Relaxed structures from a DFT study of NH2 adsorbed on bare WC(0001), ending in W

They can include metastable forms and reference structures, such as a clean host or a free molecule. Learned potentials proposed many of the starting structures, and made any amorphous part.

A slab (C36H2NW48), relaxed in r2SCAN+rVV10 with the first 36 atoms held:
87
Lattice="10.0706 0 0 -5.0353 8.7213 0 0 0 25" pbc="T T F"
W 0 0 5
W 5.035 0 5
W 2.518 1.454 5
W 7.553 1.454 5
W 0 2.907 5
W 5.035 2.907 5
W -2.518 4.361 5
W 2.518 4.361 5
W 0 5.814 5
W 5.035 5.814 5
W -2.518 7.268 5
W 2.518 7.268 5
C 1.679 0 6.416
C 6.714 0 6.416
C -0.839 1.454 6.416
C 4.196 1.454 6.416
C 1.679 2.907 6.416
C 6.714 2.907 6.416
C -0.839 4.361 6.416
C 4.196 4.361 6.416
C -3.357 5.814 6.416
C 1.679 5.814 6.416
C -0.839 7.268 6.416
C 4.196 7.268 6.416
W 0 0 7.833
W 5.035 0 7.833
W 2.518 1.454 7.833
W 7.553 1.454 7.833
W 0 2.907 7.833
W 5.035 2.907 7.833
W -2.518 4.361 7.833
W 2.518 4.361 7.833
W 0 5.814 7.833
W 5.035 5.814 7.833
W -2.518 7.268 7.833
W 2.518 7.268 7.833
C 1.679 0.001 9.259
C 6.713 0 9.255
C -0.839 1.454 9.255
C 4.195 1.453 9.254
C 1.679 2.907 9.255
C 6.714 2.908 9.254
C -0.839 4.361 9.254
C 4.197 4.361 9.255
C -3.357 5.816 9.254
C 1.679 5.815 9.254
C -0.84 7.269 9.255
C 4.198 7.269 9.254
W 0 0 10.674
W 5.033 0 10.672
W 2.518 1.454 10.674
W 7.552 1.454 10.668
W 0.001 2.906 10.67
W 5.034 2.906 10.668
W -2.518 4.361 10.668
W 2.518 4.362 10.668
W 0.001 5.814 10.668
W 5.036 5.816 10.672
W -2.516 7.265 10.675
W 2.519 7.269 10.668
C 4.191 1.45 12.11
C 9.229 1.454 12.107
C 1.676 2.907 12.108
C 6.71 2.905 12.106
C -0.842 4.36 12.102
C 4.194 4.357 12.102
C 1.679 5.815 12.107
C 6.708 5.811 12.106
C -0.836 7.268 12.106
C 4.199 7.268 12.11
C -3.355 8.711 12.119
C 1.679 8.718 12.103
W 10.051 0.019 13.471
W 2.51 1.479 13.467
W 7.558 1.456 13.457
W -0.014 2.928 13.46
W 5.028 2.896 13.455
W 2.512 4.357 13.456
W 7.544 4.363 13.455
W 0.001 5.822 13.454
W 5.021 5.786 13.459
W -2.496 7.225 13.494
W 2.531 7.268 13.456
W 0.026 8.718 13.46
N -3.302 8.566 14.95
H 2.356 0.399 15.561
H -4.054 8.263 15.587

A slab (C36H2NW48), relaxed in r2SCAN+rVV10 with the first 36 atoms held:
87
Lattice="10.0706 0 0 -5.0353 8.7213 0 0 0 25" pbc="T T F"
W 0 0 5
W 5.035 0 5
W 2.518 1.454 5
W 7.553 1.454 5
W 0 2.907 5
W 5.035 2.907 5
W -2.518 4.361 5
W 2.518 4.361 5
W 0 5.814 5
W 5.035 5.814 5
W -2.518 7.268 5
W 2.518 7.268 5
C 1.679 0 6.416
C 6.714 0 6.416
C -0.839 1.454 6.416
C 4.196 1.454 6.416
C 1.679 2.907 6.416
C 6.714 2.907 6.416
C -0.839 4.361 6.416
C 4.196 4.361 6.416
C -3.357 5.814 6.416
C 1.679 5.814 6.416
C -0.839 7.268 6.416
C 4.196 7.268 6.416
W 0 0 7.833
W 5.035 0 7.833
W 2.518 1.454 7.833
W 7.553 1.454 7.833
W 0 2.907 7.833
W 5.035 2.907 7.833
W -2.518 4.361 7.833
W 2.518 4.361 7.833
W 0 5.814 7.833
W 5.035 5.814 7.833
W -2.518 7.268 7.833
W 2.518 7.268 7.833
C 1.679 0 9.255
C 6.714 0 9.254
C -0.839 1.454 9.254
C 4.197 1.454 9.255
C 1.679 2.908 9.254
C 6.714 2.909 9.254
C -0.84 4.361 9.255
C 4.198 4.362 9.254
C -3.357 5.815 9.259
C 1.678 5.815 9.255
C -0.841 7.267 9.254
C 4.197 7.268 9.255
W 5.034 -0.001 10.668
W 2.518 1.454 10.668
W 7.553 1.453 10.668
W 0.001 2.907 10.668
W 5.036 2.909 10.672
W -2.516 4.358 10.675
W 2.519 4.362 10.669
W -0.003 5.814 10.672
W 5.035 5.814 10.674
W -2.517 7.268 10.674
W 2.517 7.268 10.668
W -5.034 8.72 10.67
C 1.676 0 12.108
C 4.194 1.45 12.102
C 9.229 1.453 12.102
C 1.68 2.908 12.107
C 6.708 2.903 12.106
C -0.836 4.361 12.106
C 4.199 4.361 12.11
C 1.679 5.811 12.104
C 6.716 5.804 12.12
C -0.845 7.264 12.11
C 4.194 7.269 12.107
C 1.674 8.719 12.106
W 10.057 0.021 13.46
W 2.512 1.45 13.456
W 7.544 1.456 13.455
W 0.001 2.915 13.454
W 5.021 2.878 13.459
W 7.575 4.318 13.494
W 2.531 4.36 13.456
W 0.026 5.811 13.46
W 5.016 5.833 13.471
W -2.525 7.293 13.467
W 2.522 7.27 13.457
W -0.007 8.71 13.455
N 6.766 5.658 14.951
H 6.015 5.352 15.587
H -2.685 6.215 15.562

A slab (C36H2NW48), relaxed in r2SCAN+rVV10 with the first 36 atoms held:
87
Lattice="10.0706 0 0 -5.0353 8.7213 0 0 0 25" pbc="T T F"
W 0 0 5
W 5.035 0 5
W 2.518 1.454 5
W 7.553 1.454 5
W 0 2.907 5
W 5.035 2.907 5
W -2.518 4.361 5
W 2.518 4.361 5
W 0 5.814 5
W 5.035 5.814 5
W -2.518 7.268 5
W 2.518 7.268 5
C 1.679 0 6.416
C 6.714 0 6.416
C -0.839 1.454 6.416
C 4.196 1.454 6.416
C 1.679 2.907 6.416
C 6.714 2.907 6.416
C -0.839 4.361 6.416
C 4.196 4.361 6.416
C -3.357 5.814 6.416
C 1.679 5.814 6.416
C -0.839 7.268 6.416
C 4.196 7.268 6.416
W 0 0 7.833
W 5.035 0 7.833
W 2.518 1.454 7.833
W 7.553 1.454 7.833
W 0 2.907 7.833
W 5.035 2.907 7.833
W -2.518 4.361 7.833
W 2.518 4.361 7.833
W 0 5.814 7.833
W 5.035 5.814 7.833
W -2.518 7.268 7.833
W 2.518 7.268 7.833
C 1.679 0 9.255
C 6.714 0.001 9.254
C -0.839 1.454 9.255
C 4.196 1.454 9.254
C 1.677 2.909 9.254
C 6.714 2.908 9.255
C -0.839 4.361 9.259
C 4.196 4.361 9.255
C -3.355 5.814 9.254
C 1.678 5.815 9.254
C -0.839 7.268 9.254
C 4.197 7.268 9.254
W 0.001 0 10.668
W 5.035 0.001 10.668
W 2.517 1.455 10.668
W 7.553 1.455 10.67
W 0 2.907 10.674
W 5.035 2.908 10.668
W -2.518 4.361 10.674
W 2.515 4.361 10.672
W 0.002 5.818 10.675
W 5.036 5.814 10.668
W -2.516 7.266 10.672
W 2.518 7.268 10.667
C 1.676 0 12.103
C 9.229 1.45 12.108
C 4.192 1.453 12.107
C 1.674 2.907 12.109
C 6.712 2.903 12.108
C -0.836 4.366 12.119
C 4.197 4.359 12.103
C -3.355 5.81 12.109
C 1.681 5.81 12.106
C -0.845 7.268 12.106
C 4.197 7.264 12.107
C 1.677 8.718 12.101
W 10.064 0.002 13.457
W 7.538 1.429 13.46
W 2.509 1.464 13.456
W -0.008 2.88 13.469
W 5.04 2.902 13.458
W 7.533 4.341 13.469
W 2.545 4.361 13.459
W 5.049 5.812 13.456
W 0.022 5.854 13.492
W -2.531 7.291 13.459
W 2.519 7.259 13.454
W -0.008 8.718 13.454
N -0.763 4.492 14.948
H -0.134 3.958 15.568
H -1.534 4.77 15.575

A slab (C36H2NW48), relaxed in r2SCAN+rVV10 with the first 36 atoms held:
87
Lattice="10.0706 0 0 -5.0353 8.7213 0 0 0 25" pbc="T T F"
W 0 0 5
W 5.035 0 5
W 2.518 1.454 5
W 7.553 1.454 5
W 0 2.907 5
W 5.035 2.907 5
W -2.518 4.361 5
W 2.518 4.361 5
W 0 5.814 5
W 5.035 5.814 5
W -2.518 7.268 5
W 2.518 7.268 5
C 1.679 0 6.416
C 6.714 0 6.416
C -0.839 1.454 6.416
C 4.196 1.454 6.416
C 1.679 2.907 6.416
C 6.714 2.907 6.416
C -0.839 4.361 6.416
C 4.196 4.361 6.416
C -3.357 5.814 6.416
C 1.679 5.814 6.416
C -0.839 7.268 6.416
C 4.196 7.268 6.416
W 0 0 7.833
W 5.035 0 7.833
W 2.518 1.454 7.833
W 7.553 1.454 7.833
W 0 2.907 7.833
W 5.035 2.907 7.833
W -2.518 4.361 7.833
W 2.518 4.361 7.833
W 0 5.814 7.833
W 5.035 5.814 7.833
W -2.518 7.268 7.833
W 2.518 7.268 7.833
C 1.678 2.909 9.249
C 4.196 4.362 9.249
C 6.713 0 9.257
C -0.84 1.454 9.254
C 4.196 1.455 9.253
C 6.717 2.909 9.253
C -0.837 4.364 9.253
C -3.357 5.816 9.254
C 1.677 5.818 9.261
C -0.837 7.269 9.257
C 4.193 7.268 9.253
C -3.359 8.72 9.253
W 5.034 0.003 10.68
W 2.511 1.456 10.661
W 7.552 1.453 10.67
W 0 2.908 10.67
W 5.038 2.914 10.661
W -2.513 4.364 10.667
W 2.519 4.358 10.67
W -0.001 5.818 10.681
W 5.034 5.816 10.67
W -2.517 7.27 10.669
W 2.515 7.272 10.682
W 5.03 8.719 10.667
C 6.707 0.001 12.123
C 4.178 1.481 12.077
C 9.228 1.45 12.099
C 1.669 2.902 12.092
C 6.719 2.912 12.103
C -0.83 4.359 12.109
C 4.204 4.364 12.091
C -3.354 5.814 12.099
C 1.679 5.806 12.111
C -0.839 7.27 12.122
C 4.191 7.257 12.11
C -3.367 8.718 12.103
W 2.504 1.457 13.445
W 5.039 2.92 13.444
W 4.986 0.078 13.471
W 7.555 1.462 13.457
W -0.023 2.875 13.454
W 2.545 4.312 13.476
W -2.502 4.365 13.453
W -0.002 5.791 13.506
W 5.074 5.815 13.453
W -2.528 7.27 13.456
W 2.535 7.257 13.506
W 5.021 8.71 13.454
H 0.741 7.469 14.401
N 1.747 5.687 14.73
H 1.736 5.704 15.744

A slab (C36H2NW48), relaxed in rev-vdW-DF2 with the first 36 atoms held:
87
Lattice="10.1008 0 0 -5.0504 8.7475 0 0 0 25.075" pbc="T T F"
W 0 0 5.015
W 5.05 0 5.015
W 2.526 1.458 5.015
W 7.576 1.458 5.015
W 0 2.916 5.015
W 5.05 2.916 5.015
W -2.526 4.374 5.015
W 2.526 4.374 5.015
W 0 5.831 5.015
W 5.05 5.831 5.015
W -2.526 7.29 5.015
W 2.526 7.29 5.015
C 1.684 0 6.435
C 6.734 0 6.435
C -0.842 1.458 6.435
C 4.209 1.458 6.435
C 1.684 2.916 6.435
C 6.734 2.916 6.435
C -0.841 4.374 6.435
C 4.209 4.374 6.435
C -3.367 5.831 6.435
C 1.684 5.831 6.435
C -0.842 7.29 6.435
C 4.209 7.29 6.435
W 0 0 7.856
W 5.05 0 7.856
W 2.526 1.458 7.856
W 7.576 1.458 7.856
W 0 2.916 7.856
W 5.05 2.916 7.856
W -2.526 4.374 7.856
W 2.526 4.374 7.856
W 0 5.831 7.856
W 5.05 5.831 7.856
W -2.526 7.29 7.856
W 2.526 7.29 7.856
C 1.684 0.001 9.287
C 6.734 0 9.283
C -0.841 1.458 9.283
C 4.207 1.457 9.282
C 1.684 2.916 9.282
C 6.734 2.916 9.282
C -0.841 4.374 9.282
C 4.209 4.374 9.283
C -3.367 5.833 9.282
C 1.684 5.832 9.282
C -0.842 7.29 9.282
C 4.21 7.291 9.282
W 0 0 10.706
W 5.048 0 10.705
W 2.526 1.458 10.706
W 7.575 1.458 10.701
W 0.001 2.915 10.703
W 5.049 2.915 10.701
W -2.526 4.374 10.701
W 2.526 4.375 10.701
W 0.001 5.832 10.701
W 5.051 5.833 10.704
W -2.524 7.287 10.707
W 2.527 7.291 10.702
C -0.843 1.458 12.144
C 4.202 1.454 12.146
C 1.681 2.916 12.144
C 6.73 2.914 12.143
C -0.844 4.374 12.138
C 4.206 4.369 12.138
C 1.685 5.833 12.144
C 6.728 5.83 12.142
C -0.84 7.292 12.142
C 4.213 7.291 12.147
C 1.685 8.745 12.14
C -3.365 8.737 12.155
W 10.083 0.02 13.512
W 2.517 1.484 13.506
W 7.582 1.461 13.496
W -0.012 2.938 13.5
W 5.043 2.905 13.495
W 2.519 4.37 13.495
W 7.567 4.378 13.494
W 0 5.841 13.494
W 5.035 5.803 13.498
W -2.504 7.247 13.534
W 2.54 7.291 13.496
W 0.026 8.747 13.5
N -3.317 8.586 14.996
H 2.363 0.411 15.601
H -4.067 8.278 15.648

A slab (C36H2NW48), relaxed in vdW-DF2 with the first 36 atoms held:
87
Lattice="10.3133 0 0 -5.1566 8.9315 0 0 0 25.6025" pbc="T T F"
W 0 0 5.12
W 5.156 0 5.12
W 2.579 1.489 5.12
W 7.735 1.489 5.12
W 0 2.977 5.12
W 5.156 2.977 5.12
W -2.579 4.466 5.12
W 2.579 4.466 5.12
W 0 5.954 5.12
W 5.156 5.954 5.12
W -2.579 7.443 5.12
W 2.579 7.443 5.12
C 1.719 0 6.571
C 6.876 0 6.571
C -0.859 1.489 6.571
C 4.297 1.489 6.571
C 1.719 2.977 6.571
C 6.876 2.977 6.571
C -0.859 4.466 6.571
C 4.297 4.466 6.571
C -3.438 5.954 6.571
C 1.72 5.954 6.571
C -0.859 7.443 6.571
C 4.297 7.443 6.571
W 0 0 8.022
W 5.156 0 8.022
W 2.579 1.489 8.022
W 7.735 1.489 8.022
W 0 2.977 8.022
W 5.156 2.977 8.022
W -2.579 4.466 8.022
W 2.579 4.466 8.022
W 0 5.954 8.022
W 5.156 5.954 8.022
W -2.579 7.443 8.022
W 2.579 7.443 8.022
C 1.719 0.001 9.483
C 6.874 0 9.475
C -0.858 1.487 9.477
C 4.296 1.488 9.474
C 1.719 2.976 9.474
C 6.877 2.977 9.473
C -0.859 4.465 9.475
C 4.297 4.466 9.473
C -3.436 5.957 9.476
C 1.718 5.956 9.473
C -0.862 7.443 9.477
C 4.298 7.446 9.476
W -0.001 -0.001 10.935
W 2.577 1.487 10.926
W 7.734 1.488 10.92
W 0.001 2.974 10.924
W 5.158 2.978 10.917
W -2.577 4.467 10.92
W 2.578 4.468 10.917
W -0.001 5.954 10.92
W 5.158 5.957 10.921
W -2.579 7.442 10.935
W 2.578 7.445 10.92
W -0.004 8.931 10.924
C -0.859 1.486 12.396
C 4.297 1.492 12.386
C 1.722 2.979 12.386
C 6.876 2.974 12.387
C -0.86 4.461 12.389
C 4.294 4.461 12.377
C 1.715 5.954 12.387
C 6.873 5.954 12.393
C -0.863 7.443 12.396
C 4.298 7.441 12.393
C -3.443 8.923 12.428
C 1.715 8.929 12.389
W 5.17 0.008 13.777
W 2.611 1.546 13.769
W 7.745 1.493 13.769
W 0 2.993 13.777
W 5.164 2.975 13.765
W 2.572 4.471 13.765
W 7.729 4.468 13.768
W 5.129 5.907 13.761
W -0.002 5.966 13.769
W -2.569 7.4 13.828
W 2.582 7.44 13.768
W 5.114 8.919 13.828
N -3.688 8.498 15.427
H 1.897 0.309 15.989
H -4.065 7.847 16.118

A slab (C36H2NW48), relaxed in RPBE with the first 36 atoms held:
87
Lattice="10.1612 0 0 -5.0806 8.7998 0 0 0 25.225" pbc="T T F"
W 0 0 5.045
W 5.08 0 5.045
W 2.541 1.467 5.045
W 7.621 1.467 5.045
W 0 2.933 5.045
W 5.08 2.933 5.045
W -2.541 4.4 5.045
W 2.541 4.4 5.045
W 0 5.866 5.045
W 5.08 5.866 5.045
W -2.541 7.333 5.045
W 2.541 7.333 5.045
C 1.694 0 6.474
C 6.774 0 6.474
C -0.847 1.467 6.474
C 4.234 1.467 6.474
C 1.694 2.933 6.474
C 6.774 2.933 6.474
C -0.847 4.4 6.474
C 4.234 4.4 6.474
C -3.387 5.866 6.474
C 1.694 5.866 6.474
C -0.847 7.333 6.474
C 4.234 7.333 6.474
W 0 0 7.904
W 5.08 0 7.904
W 2.541 1.467 7.904
W 7.621 1.467 7.904
W 0 2.933 7.904
W 5.08 2.933 7.904
W -2.541 4.4 7.904
W 2.541 4.4 7.904
W 0 5.866 7.904
W 5.08 5.866 7.904
W -2.541 7.333 7.904
W 2.541 7.333 7.904
C 1.694 0.001 9.342
C 6.774 0 9.337
C -0.846 1.466 9.337
C 4.233 1.466 9.336
C 1.694 2.933 9.337
C 6.774 2.933 9.336
C -0.846 4.4 9.337
C 4.234 4.4 9.337
C -3.387 5.868 9.337
C 1.694 5.868 9.336
C -0.848 7.334 9.337
C 4.236 7.335 9.336
W 0 0 10.769
W 5.078 0 10.766
W 2.541 1.467 10.768
W 7.62 1.467 10.763
W 0.001 2.932 10.764
W 5.08 2.933 10.762
W -2.541 4.4 10.762
W 2.541 4.401 10.762
W 0.001 5.867 10.762
W 5.082 5.868 10.766
W -2.539 7.33 10.77
W 2.542 7.335 10.763
C 4.228 1.464 12.217
C 9.313 1.467 12.216
C 1.692 2.933 12.215
C 6.77 2.931 12.214
C -0.849 4.399 12.209
C 4.231 4.395 12.208
C 1.694 5.867 12.214
C 6.768 5.864 12.214
C -0.845 7.334 12.214
C 4.237 7.333 12.218
C -3.385 8.789 12.229
C 1.694 8.797 12.211
W 10.142 0.018 13.591
W 2.535 1.495 13.58
W 7.626 1.47 13.572
W 5.074 2.923 13.57
W -0.012 2.953 13.575
W 2.535 4.397 13.571
W 7.613 4.402 13.57
W 5.064 5.836 13.573
W 0 5.874 13.569
W -2.52 7.289 13.613
W 2.553 7.333 13.571
W 0.024 8.799 13.575
N -3.356 8.6 15.112
H 2.331 0.401 15.703
H -4.084 8.263 15.765

A slab (C36H2NW48), relaxed in rev-vdW-DF2 with the first 36 atoms held:
87
Lattice="10.1008 0 0 -5.0504 8.7475 0 0 0 25.075" pbc="T T F"
W 0 0 5.015
W 5.05 0 5.015
W 2.526 1.458 5.015
W 7.576 1.458 5.015
W 0 2.916 5.015
W 5.05 2.916 5.015
W -2.526 4.374 5.015
W 2.526 4.374 5.015
W 0 5.831 5.015
W 5.05 5.831 5.015
W -2.526 7.29 5.015
W 2.526 7.29 5.015
C 1.684 0 6.435
C 6.734 0 6.435
C -0.842 1.458 6.435
C 4.209 1.458 6.435
C 1.684 2.916 6.435
C 6.734 2.916 6.435
C -0.841 4.374 6.435
C 4.209 4.374 6.435
C -3.367 5.831 6.435
C 1.684 5.831 6.435
C -0.842 7.29 6.435
C 4.209 7.29 6.435
W 0 0 7.856
W 5.05 0 7.856
W 2.526 1.458 7.856
W 7.576 1.458 7.856
W 0 2.916 7.856
W 5.05 2.916 7.856
W -2.526 4.374 7.856
W 2.526 4.374 7.856
W 0 5.831 7.856
W 5.05 5.831 7.856
W -2.526 7.29 7.856
W 2.526 7.29 7.856
C 1.685 0.001 9.283
C 6.734 -0.001 9.281
C -0.841 1.458 9.281
C 4.21 1.459 9.281
C 1.683 2.917 9.28
C 6.735 2.917 9.281
C -0.842 4.374 9.287
C 4.209 4.375 9.283
C -3.367 5.832 9.285
C 1.681 5.832 9.28
C -0.844 7.29 9.281
C 4.209 7.289 9.283
W 0 0 10.7
W 5.049 0.001 10.699
W 2.526 1.463 10.699
W 7.577 1.457 10.704
W 0.002 2.912 10.705
W 5.054 2.918 10.699
W 2.524 4.375 10.704
W 7.573 4.373 10.71
W -0.001 5.835 10.706
W 5.051 5.833 10.706
W -2.524 7.291 10.711
W 2.523 7.287 10.698
C 1.68 0.013 12.139
C 4.21 1.46 12.141
C 9.254 1.456 12.139
C 1.683 2.922 12.139
C 6.74 2.906 12.14
C -0.839 4.365 12.143
C 4.211 4.369 12.138
C -3.361 5.833 12.147
C 1.68 5.824 12.139
C -0.846 7.289 12.142
C 4.202 7.291 12.144
C 1.679 8.741 12.138
W 10.088 0.013 13.496
W 7.557 1.42 13.495
W 2.526 1.471 13.491
W 0.011 2.903 13.526
W 5.065 2.91 13.494
W 2.569 4.375 13.496
W 7.573 4.353 13.534
W 0.009 5.844 13.525
W 5.039 5.836 13.506
W -2.534 7.348 13.509
W 2.523 7.273 13.491
W -0.013 8.741 13.492
H 6.7 5.864 14.601
N -0.822 4.368 14.761
H -0.816 4.365 15.785

A slab (C36H2NW48), relaxed in vdW-DF2 with the first 36 atoms held:
87
Lattice="10.3133 0 0 -5.1566 8.9315 0 0 0 25.6025" pbc="T T F"
W 0 0 5.12
W 5.156 0 5.12
W 2.579 1.489 5.12
W 7.735 1.489 5.12
W 0 2.977 5.12
W 5.156 2.977 5.12
W -2.579 4.466 5.12
W 2.579 4.466 5.12
W 0 5.954 5.12
W 5.156 5.954 5.12
W -2.579 7.443 5.12
W 2.579 7.443 5.12
C 1.719 0 6.571
C 6.876 0 6.571
C -0.859 1.489 6.571
C 4.297 1.489 6.571
C 1.719 2.977 6.571
C 6.876 2.977 6.571
C -0.859 4.466 6.571
C 4.297 4.466 6.571
C -3.438 5.954 6.571
C 1.72 5.954 6.571
C -0.859 7.443 6.571
C 4.297 7.443 6.571
W 0 0 8.022
W 5.156 0 8.022
W 2.579 1.489 8.022
W 7.735 1.489 8.022
W 0 2.977 8.022
W 5.156 2.977 8.022
W -2.579 4.466 8.022
W 2.579 4.466 8.022
W 0 5.954 8.022
W 5.156 5.954 8.022
W -2.579 7.443 8.022
W 2.579 7.443 8.022
C 1.72 0 9.476
C 6.875 0 9.474
C -0.859 1.488 9.473
C 4.298 1.49 9.474
C 1.719 2.979 9.472
C 6.877 2.978 9.474
C -0.86 4.466 9.48
C 4.298 4.468 9.476
C -3.437 5.955 9.478
C 1.717 5.954 9.473
C -0.861 7.443 9.474
C 4.298 7.442 9.476
W 0.001 -0.001 10.919
W 5.156 0.001 10.918
W 2.58 1.493 10.918
W 7.737 1.488 10.924
W 0.002 2.973 10.926
W 5.16 2.98 10.919
W 2.576 4.467 10.925
W 7.732 4.464 10.931
W -0.001 5.958 10.927
W 5.157 5.956 10.926
W -2.577 7.443 10.932
W 2.576 7.441 10.918
C 1.717 0.012 12.387
C 4.298 1.491 12.388
C 9.451 1.486 12.387
C 1.718 2.981 12.388
C 6.882 2.969 12.389
C -0.859 4.456 12.394
C 4.299 4.462 12.386
C 1.714 5.948 12.387
C -3.434 5.953 12.393
C -0.863 7.444 12.392
C 4.291 7.443 12.393
C 1.714 8.925 12.386
W 10.298 0.016 13.77
W 7.713 1.446 13.769
W 2.579 1.501 13.766
W 0.014 2.961 13.805
W 5.171 2.968 13.769
W 7.729 4.442 13.814
W 2.629 4.466 13.771
W 0.012 5.971 13.804
W 5.146 5.96 13.783
W 2.578 7.425 13.766
W -2.59 7.508 13.786
W -0.014 8.923 13.767
H 6.834 6.003 14.887
N -0.837 4.461 15.06
H -0.832 4.459 16.078

A slab (C36H2NW48), relaxed in RPBE with the first 36 atoms held:
87
Lattice="10.1612 0 0 -5.0806 8.7998 0 0 0 25.225" pbc="T T F"
W 0 0 5.045
W 5.08 0 5.045
W 2.541 1.467 5.045
W 7.621 1.467 5.045
W 0 2.933 5.045
W 5.08 2.933 5.045
W -2.541 4.4 5.045
W 2.541 4.4 5.045
W 0 5.866 5.045
W 5.08 5.866 5.045
W -2.541 7.333 5.045
W 2.541 7.333 5.045
C 1.694 0 6.474
C 6.774 0 6.474
C -0.847 1.467 6.474
C 4.234 1.467 6.474
C 1.694 2.933 6.474
C 6.774 2.933 6.474
C -0.847 4.4 6.474
C 4.234 4.4 6.474
C -3.387 5.866 6.474
C 1.694 5.866 6.474
C -0.847 7.333 6.474
C 4.234 7.333 6.474
W 0 0 7.904
W 5.08 0 7.904
W 2.541 1.467 7.904
W 7.621 1.467 7.904
W 0 2.933 7.904
W 5.08 2.933 7.904
W -2.541 4.4 7.904
W 2.541 4.4 7.904
W 0 5.866 7.904
W 5.08 5.866 7.904
W -2.541 7.333 7.904
W 2.541 7.333 7.904
C 1.695 0.001 9.338
C 6.774 0 9.336
C -0.846 1.466 9.335
C 4.235 1.468 9.336
C 1.694 2.935 9.334
C 6.776 2.934 9.335
C -0.847 4.4 9.342
C 4.235 4.402 9.338
C -3.387 5.867 9.34
C 1.692 5.867 9.335
C -0.849 7.334 9.336
C 4.234 7.332 9.338
W 0 0 10.761
W 5.079 0 10.761
W 2.541 1.471 10.761
W 7.622 1.465 10.765
W 0.002 2.929 10.768
W 5.085 2.935 10.761
W 2.539 4.401 10.766
W 7.618 4.399 10.772
W -0.001 5.87 10.768
W 5.081 5.868 10.768
W -2.539 7.334 10.773
W 2.538 7.33 10.76
C 1.69 0.013 12.21
C 4.235 1.469 12.211
C 9.309 1.464 12.21
C 1.694 2.939 12.21
C 6.78 2.923 12.212
C -0.844 4.391 12.214
C 4.236 4.394 12.209
C -3.382 5.868 12.218
C 1.69 5.858 12.21
C -0.852 7.333 12.213
C 4.227 7.335 12.214
C 1.689 8.793 12.209
W 10.148 0.012 13.57
W 7.602 1.428 13.57
W 2.541 1.479 13.566
W 0.01 2.921 13.602
W 5.095 2.927 13.569
W 2.584 4.4 13.571
W 7.62 4.379 13.611
W 0.008 5.877 13.602
W 5.069 5.871 13.581
W 2.538 7.317 13.566
W -2.55 7.391 13.584
W -0.013 8.793 13.567
H 6.738 5.902 14.677
N -0.827 4.393 14.848
H -0.821 4.39 15.869
